Task: estimate the r2SCAN result for YScW2N6 (yttrium scandium tungsten nitride) [C2/c, no. 15].
Answer: hole effective mass m_h* at 15° from the (001) normal 0.68 m_e, m_h* (15° from a) 1.3 m_e and hole effective mass along b 1.8 m_e